hydroxylated m-HfO2(001) slab with 7.6 bridge-bonded OH per nm² of surface, surface Hf atom (bonded to 6 O, and to O of the adsorbate; 1.2 Å below the adsorbate-free surface's top heavy atom) beside intact adsorbed N2O, surface concentration Γ = 0.95 nm⁻²
functional: PBEsol ΔSCF on r²SCAN+rVV10 geometries
remark: its lab check passed, but had no case like this; its calibration, in a metal, may not carry over; less sure for a transition metal in a compound
BE(Hf 4f7/2) relative to E_vac of the surface prior to adsorption (single-line experimental calibration): 21.09 eV